When PdPbF6 (R-3) (-1% biaxial strain in the (0001) plane) is calculated with PET-MAD-S 1.6+D3(BJ) (machine-learned potential), the lowest q = 0 optical phonon frequency ν_opt (minus sign if imaginary) is 85.47 cm⁻¹. When ordered Sn₀.₂₅Si₀.₇₅ (Pmmn, orthorhombic) (ε_biax = -2.25% in the (010) plane) is calculated with HSE06, the lowest q = 0 optical phonon frequency ν_opt (minus sign if imaginary) is 74.74 cm⁻¹. We ran PBEsol on FeGe₃Se₂Te₂ (Cm, monoclinic) (remark: not the ground state) and found that its lowest q = 0 optical phonon frequency ν_opt (minus sign if imaginary) is 33.58 cm⁻¹. When SrNiBr6 (R-3m) (on the lattice of RaNiBr6) is calculated with HSE06, the lowest q = 0 optical phonon frequency ν_opt (minus sign if imaginary) is -26.76 cm⁻¹. When BaSr₂SnO (P4/mmm, tetragonal) is calculated with PBEsol, the lowest q = 0 optical phonon frequency ν_opt (minus sign if imaginary) is 63.97 cm⁻¹. When AlB2-type YSi₂ is calculated with HSE06, the lowest q = 0 optical phonon frequency ν_opt (minus sign if imaginary) is 119.8 cm⁻¹. When TaNbRu3 (Cmcm) is calculated with PET-MAD-S 1.6 (machine-learned potential), the lowest q = 0 optical phonon frequency ν_opt (minus sign if imaginary) is 83.46 cm⁻¹. When Ti2ZrMoC4 (Pmmm) is calculated with PBEsol, the lowest q = 0 optical phonon frequency ν_opt (minus sign if imaginary) is 159.9 cm⁻¹.